DFT results

1. trigonal IrCu2Al3 intermetallic (space group P-3m1): r2SCAN density of states within about 0.2 eV of the Fermi energy 0.253 states/eV per atom
2. rhombohedral BaMgZn2 intermetallic (space group R3m): vdW-DF-cx density of states within about 0.2 eV of the Fermi energy 0.717 states/eV per atom, mean magnitude of the group velocity on the Fermi surface 3.976 10⁵ m/s